DFT results

When an In atom (bonded to 4 O and 1 H; to 5 O without the defect; 2.05 Å from the defect) at an O vacancy holding one H (charge +1; as H on metal; the missing O was bonded to 3 In; nearest metals In at 2.1 Å, In at 2.2 Å, In at 2.6 Å, Zn at 3.3 Å and Zn at 3.5 Å) in amorphous indium gallium zinc oxide with an atomic ratio of In:Ga:Zn = 3:1:2 is calculated with r²SCAN (remark: not checked against measurements; a learned potential made the glass; without the cell's charged background, about 0.2 eV higher per unit of positive charge; with the core hole its sign may differ), the initial-state indium 1s core-electron binding energy minus its mean value in the film without defects is 0.35 eV and the initial-state contribution to the In 1s binding energy shift, referenced to the same atom with no defect present is 0.20 eV.